Simulation summary

pristine β-Si3N4(0001), surface N atom (bonded to 2 Si, and to C of the adsorbate; 0.2 Å below the adsorbate-free surface's top heavy atom) beside reacted HCOOH (split into OH (on Si) and CHO (on N and Si)), coverage 0.67 per nm²; r2SCAN ΔSCF on r2SCAN+rVV10 geometries (remark: its lab check passed, but had no case like this; the surface is metastable, as it has a lower form; other products may be lower; less sure, as electrons probably drifted into a level that the hole pulls down); BE(N 1s) relative to E_vac of the surface prior to adsorption (single-line experimental calibration) 405.09 eV; ΔBE(N 1s) vs. the substrate peak 2.45 eV; final-state component of the N 1s CLS (referenced to the substrate line) 0.27 eV